Formula; Symmetry; Functional; Result
MnCo2ZnN; P4/mmm; r2SCAN; "absorptive part of the interband relative permittivity at 3 eV 13; absorptive part of the interband relative permittivity at 5 eV 9.2"
Tl₄Pm₃BiS₈; R3̄m, rhombohedral; r2SCAN+rVV10; "NN Pm–S separation 2.82 angstrom; NN Bi–S separation 2.83 angstrom; NN Tl–S separation 3.21 angstrom"